Computed values

1. cubic Ga7AlAs8 (gallium aluminum arsenide) [F-43m, #216], Sb atom occupying an Al lattice site, alloy with ordered site occupancies: r²SCAN with HSE06 band edges zero phonon line (electron capture at charge +2) 0.75 eV, relaxation energy (electron capture at charge +2) 0.20 eV, mean phonon energy (electron capture at charge +2) 21 meV, lower bound on the Huang Rhys factor (electron capture at charge +2) 9.2, classical barrier to nonradiative capture (electron capture at charge +2) 0.39 eV, emission width at 300 K (electron capture at charge +2) 0.24 eV
2. rhombohedral lanthanum aluminate, Mo atom occupying an Al lattice site: HSE zero phonon line (electron capture at charge +2) 2.81 eV, relaxation energy (electron capture at charge +2) 1.00 eV, mean phonon energy (electron capture at charge +2) 90 meV, lower bound on the Huang Rhys factor (electron capture at charge +2) 11.1, classical barrier to nonradiative capture (electron capture at charge +2) 0.81 eV, emission peak if radiative (electron capture at charge +2) 1.80 eV